According to r2SCAN meta-GGA, RbNaHfO3 (Cmcm, No. 63) has a static dielectric constant of 8.4.
According to r2SCAN+rVV10, LuTiO3I (C2/m) has a static dielectric constant of 15.7.
According to r2SCAN meta-GGA, SrCO3 (R3m) has a static dielectric constant of 7.8. Measurements on SrCO3 (phase not stated) find a static permittivity of 8.85 (291 K, at 0.2 MHz).
At the r2SCAN+rVV10 level, inverse perovskite Sr3GeO (Pnma, No. 62) shows a static dielectric constant of 26.1.
According to HSE06 hybrid DFT, KCuO (I4/mmm, No. 139) has a static dielectric constant of 6.0.
At the r2SCAN meta-GGA level, olivine-type NaYGeO4 shows a static dielectric constant of 8.4.
According to r2SCAN meta-GGA, AsPO4 (P21, No. 4) has a static dielectric constant of 20.3.
According to r2SCAN meta-GGA, beta-Li3TaO4 has a static dielectric constant of 17.3.
At the r2SCAN meta-GGA level, MgIn2Se4 (I-4, No. 82) shows a static dielectric constant of 8.9.
According to r2SCAN+rVV10, orthorhombic perovskite NaMgF3 has a static dielectric constant of 6.5.
At the r2SCAN meta-GGA level, NiP8 (P1) shows a static dielectric constant of 20.7.
At the r2SCAN meta-GGA level, SrHf4(PO4)6 (R-3, No. 148) shows a static dielectric constant of 10.1.
According to r2SCAN meta-GGA, KPd2S3 (R-3m, No. 166) has a static dielectric constant of 12.3.
At the r2SCAN+rVV10 level, Al2TeS4 (I4/m) shows a static dielectric constant of 15.1.
At the r2SCAN+rVV10 level, HfS2 (Fd-3m, No. 227) shows a static dielectric constant of 33.4. In the lab, HfS2 (CdI2 type, P-3m1) shows a static permittivity of 23.1 (in the basal plane, 298 K, infrared reflectance).
At the r2SCAN meta-GGA level, MnSiP (Aea2, No. 41) shows a static dielectric constant of 43.2.
According to r2SCAN+rVV10, ZrTiS4 (P2/m, No. 10) has a static dielectric constant of 138.6.
According to r2SCAN meta-GGA, Li3La3W2O12 (P1, No. 1) has a static dielectric constant of 28.4.
At the r2SCAN+rVV10 level, Ba2LaN2Cl (Pc) shows a static dielectric constant of 30.0.
At the r2SCAN meta-GGA level, NaVF6 (P312) shows a static dielectric constant of 5.1.
According to r2SCAN meta-GGA, PbB2O4 (Pbcn) has a static dielectric constant of 14.2. In experiments on PbB2O4 (amorphous), the static permittivity is 17.7 (glass).
According to r2SCAN+rVV10, SrP2O6 (P21/c, No. 14) has a static dielectric constant of 6.8.
According to r2SCAN+rVV10, Cs2GeO3 (C2/m, No. 12) has a static dielectric constant of 8.0.
At the r2SCAN+rVV10 level, KAgSe (P4/nmm, No. 129) shows a static dielectric constant of 12.1.